Computed values

According to LAK, Pd2AgSn (Fm-3m) has an E$_{form}$ of -0.3 eV/atom.